{"formula": "V2PdAuS4", "sg": "P-3m1, #164", "case": "Ta at the vanadium position, on 1 of 8 sublattice sites", "xc": "PBEsol+DMFT", "largest lasting moment of a d shell in the paramagnet [μB]": 0.212, "largest instantaneous moment of a d shell [μB]": 1.799}
{"formula": "Sc2NiAl", "sg": "P4/mmm", "case": "(110) surface, 11.3 Å film", "xc": "DFT-LDA", "density of states within about 0.2 eV of the Fermi level [states/eV per atom]": 0.858}
{"formula": "Y4SiPTe2", "sg": "P2/m", "case": "As substituting for Si, 1 in 4", "xc": "r2SCAN+SOC", "density of states within about 0.4 eV of the Fermi level [states/eV per atom]": 0.301}
{"formula": "(100) Ca2CdSb2 surface", "sg": "Cmc2_1, #36", "case": "film 9.2 angstroms in thickness", "xc": "PET-MAD-S 1.6+D3(BJ) (machine-learned potential)", "surface energy [J/m2]": 1.0}
{"formula": "ScNi8P2", "sg": "C2/m", "xc": "r2SCAN+rVV10", "theoretical band gap [eV]": 0.0}
{"formula": "Ti3Ta2Al2C3", "sg": "R3m, #160", "case": "Hg at the Al position (next to 6 Al, 3 Ta and 3 Ti), on 1 of 8 sublattice sites", "xc": "GGA-PBEsol", "density of states within about 0.4 eV of the Fermi level [states/eV per atom]": 0.355}
{"formula": "CaMgP", "sg": "I4/mmm", "case": "neutral P vacancy, 30-atom cell", "xc": "DFT-LDA", "theoretical gap between filled and empty levels [eV]": 0.000}
{"formula": "Ta3W2Mo2", "sg": "P-1", "xc": "rev-vdW-DF2", "density of states within about 0.2 eV of the Fermi level [states/eV per atom]": 0.586}
{"formula": "(11-20) YAlCO surface", "sg": "P6_3mc, #186", "case": "film 6.9 angstroms in thickness", "xc": "N12-SX", "ionization energy [eV]": 3.7}
{"formula": "Mg2Pb3S4Se", "sg": "R-3m", "case": "(11-20) surface, 8.0 Å film", "xc": "HSE", "remark": "doubtful: the cells may differ in a second way, such as a distortion that only some of them made, so their differences needn't come from the stated change", "surface energy [J/m2]": 0.2}
{"formula": "Mo8Cr4S8AsSe15", "sg": "P3m1, #156", "xc": "PBEsol+DMFT", "largest lasting moment of a d shell in the paramagnet [μB]": 0.959, "largest instantaneous moment of a d shell [μB]": 2.240}
{"formula": "TiNb6Ga", "sg": "Amm2, #38", "case": "Zr at the Ti position, on 1 of 4 sublattice sites", "xc": "GGA-PBEsol", "density of states within about 0.4 eV of the Fermi level [states/eV per atom]": 1.005}